Task: estimate the r²SCAN result for the (1 1 0) face of Rb2MgCdF6 (Fm-3m) (9.0 Å film).
Answer: ionisation energy 7.3 eV